Simulation summary

formula  method  remark  result
R-3c AlF3(01-12) on Pnma GeSe(100)  r2SCAN+rVV10 with HSE06 band edges  -  VBO (AlF$_3$ − GeSe) -8.71 eV; CBO (AlF$_3$ − GeSe) 0.71 eV
InGaP$_2$(112) [zincblende (110)]/InGaAs$_2$(112) [zincblende (110)], lattice match 2  r2SCAN+rVV10  not checked against measurements  VBO (InGaP$_2$ − InGaAs$_2$) -0.44 eV; CBO (InGaP$_2$ − InGaAs$_2$) 0.71 eV
SnS(100)/InSb(111)A  r2SCAN+rVV10 with HSE06 band edges  -  VBO (SnS − InSb) -0.82 eV
F-43m GaSb(110) on I41/amd ZrSiO4(100)  r2SCAN+rVV10 with HSE06 band edges  -  VBO (GaSb − ZrSiO$_4$) 4.62 eV; CBO (GaSb − ZrSiO$_4$) -1.25 eV
MgCN$_2$(11$\bar{2}$0)/GeSe(100)  r2SCAN+rVV10 with HSE06 band edges  -  VBO (MgCN$_2$ − GeSe) -1.19 eV; CBO (MgCN$_2$ − GeSe) 2.50 eV
cubic PbTiO$_3$(110)/SiC$_2$N$_4$(110)  r2SCAN+rVV10 with HSE06 band edges  -  VBO (PbTiO$_3$ − SiC$_2$N$_4$) 0.32 eV; CBO (PbTiO$_3$ − SiC$_2$N$_4$) -2.54 eV
RuSb$_2$(101)/BaTe$_2$(112)  r2SCAN+rVV10 with HSE06 band edges  -  VBO (RuSb$_2$ − BaTe$_2$) 0.17 eV; CBO (RuSb$_2$ − BaTe$_2$) -0.39 eV
Pa-3 MgTe2(110) on C2/m As2Te3(001)  r2SCAN+rVV10 with HSE06 band edges  -  VBO (MgTe$_2$ − As$_2$Te$_3$) -0.22 eV; CBO (MgTe$_2$ − As$_2$Te$_3$) 0.85 eV
ScPtSb(110)/InAs(110)  r2SCAN+rVV10 with HSE06 band edges  -  VBO (ScPtSb − InAs) 1.23 eV; CBO (ScPtSb − InAs) 1.72 eV
Si$_3$Ge(110) [diamond structure (100)]/BiI$_3$(0001)  r2SCAN+rVV10 with HSE06 band edges  -  VBO (Si$_3$Ge − BiI$_3$) 1.56 eV
Fm-3m SrF2(111) on P63/mmc Sc2O2S(0001)  r2SCAN+rVV10 with HSE06 band edges  -  VBO (SrF$_2$ − Sc$_2$O$_2$S) -4.40 eV; CBO (SrF$_2$ − Sc$_2$O$_2$S) 1.43 eV
cubic CdS(100)/CdGeAs$_2$(100), lattice match 3  r2SCAN+rVV10 with HSE06 band edges  not checked against measurements  VBO (CdS − CdGeAs$_2$) -1.78 eV; CBO (CdS − CdGeAs$_2$) -0.12 eV
I-42d ZnSnSb2(110) on F-43m InAs(110)  r2SCAN+rVV10 with HSE06 band edges  not checked against measurements  VBO (ZnSnSb$_2$ − InAs) 0.59 eV; CBO (ZnSnSb$_2$ − InAs) 0.66 eV
PbS(110)/InOF(101)  r2SCAN+rVV10 with HSE06 band edges  -  VBO (PbS − InOF) 2.70 eV
MgF$_2$(100)/Gd$_2$O$_3$(110)  r2SCAN+rVV10 with HSE06 band edges  4f levels left out  VBO (MgF$_2$ − Gd$_2$O$_3$) -3.67 eV; CBO (MgF$_2$ − Gd$_2$O$_3$) 0.57 eV
BaB$_2$Se$_6$(001)/hexagonal Si$_3$N$_4$(10$\bar{1}$0)  r2SCAN+rVV10 with HSE06 band edges  -  VBO (BaB$_2$Se$_6$ − Si$_3$N$_4$) 0.79 eV; CBO (BaB$_2$Se$_6$ − Si$_3$N$_4$) -2.41 eV
Mg$_3$NF$_3$(100)/hexagonal MoTe$_2$(0001)  r2SCAN+rVV10 with HSE06 band edges  -  VBO (Mg$_3$NF$_3$ − MoTe$_2$) -1.20 eV; CBO (Mg$_3$NF$_3$ − MoTe$_2$) 3.07 eV
Sr$_3$GeO(010)/ZrGeO$_4$(001)  r2SCAN+rVV10 with HSE06 band edges  -  VBO (Sr$_3$GeO − ZrGeO$_4$) 4.98 eV; CBO (Sr$_3$GeO − ZrGeO$_4$) -0.18 eV
I-42d AgGaTe2(110) on F-43m SiC(110)  r2SCAN+rVV10 with HSE06 band edges  -  VBO (AgGaTe$_2$ − SiC) 1.08 eV; CBO (AgGaTe$_2$ − SiC) -0.09 eV
P-4m2 Ga2AsP(112) [zincblende (110)] on F-43m SiGe(110), fit 2  HSE  not checked against measurements  VBO (Ga$_2$AsP − SiGe) -0.52 eV; CBO (Ga$_2$AsP − SiGe) 0.22 eV
R-3c AlF3(01-12) on P42/nmc HfO2(100)  r2SCAN+rVV10 with HSE06 band edges  -  VBO (AlF$_3$ − HfO$_2$) -7.02 eV; CBO (AlF$_3$ − HfO$_2$) -2.58 eV
BAs(110)/TlI(010)  r2SCAN+rVV10 with HSE06 band edges  -  VBO (BAs − TlI) 1.28 eV
Cu$_3$PSe$_4$(110)/AlGaN$_2$(010) [wurtzite (10-10)]  r2SCAN+rVV10 with HSE06 band edges  -  VBO (Cu$_3$PSe$_4$ − AlGaN$_2$) 1.91 eV; CBO (Cu$_3$PSe$_4$ − AlGaN$_2$) -1.41 eV
P-421m BaSe3(100) on R-3m SrNiF6(10-10)  r2SCAN+rVV10 with HSE06 band edges  -  VBO (BaSe$_3$ − SrNiF$_6$) 2.80 eV; CBO (BaSe$_3$ − SrNiF$_6$) 0.82 eV
R-3m Ba3Nb2O8(0001) on P3121 Se(10-10)  r2SCAN+rVV10 with HSE06 band edges  -  VBO (Ba$_3$Nb$_2$O$_8$ − Se) -1.07 eV; CBO (Ba$_3$Nb$_2$O$_8$ − Se) 3.54 eV
P21/c Bi2O3(010) on P63/mmc MoSe2(0001)  r2SCAN+rVV10 with HSE06 band edges  -  VBO (Bi$_2$O$_3$ − MoSe$_2$) -0.47 eV
Fdd2 Ag2O3(010) on Pm-3m LaAlO3(100)  r2SCAN+rVV10 with HSE06 band edges  -  VBO (Ag$_2$O$_3$ − LaAlO$_3$) -0.33 eV; CBO (Ag$_2$O$_3$ − LaAlO$_3$) -3.50 eV
AgCoO$_2$(10$\bar{1}$2)/MgSe(100)  r2SCAN+rVV10 with HSE06 band edges  -  VBO (AgCoO$_2$ − MgSe) -1.04 eV; CBO (AgCoO$_2$ − MgSe) -0.78 eV
cubic C(110)/InN(10$\bar{1}$0)  r2SCAN+rVV10 with HSE06 band edges  -  VBO (C − InN) -0.23 eV; CBO (C − InN) 4.39 eV
RbDyO$_2$(10$\bar{1}$4)/ferroelectric orthorhombic HfO$_2$(110)  r2SCAN+rVV10 with HSE06 band edges  4f levels left out  VBO (RbDyO$_2$ − HfO$_2$) 0.91 eV; CBO (RbDyO$_2$ − HfO$_2$) -0.09 eV
AgYTe$_2$(001)/Ba$_2$ZnBi$_2$(010)  r2SCAN+rVV10 with HSE06 band edges  -  VBO (AgYTe$_2$ − Ba$_2$ZnBi$_2$) -1.40 eV; CBO (AgYTe$_2$ − Ba$_2$ZnBi$_2$) 0.00 eV
TiNb$_3$O$_6$(11$\bar{2}$0)/BiO$_2$(001)  r2SCAN+rVV10 with HSE06 band edges  -  VBO (TiNb$_3$O$_6$ − BiO$_2$) 1.57 eV; CBO (TiNb$_3$O$_6$ − BiO$_2$) 0.61 eV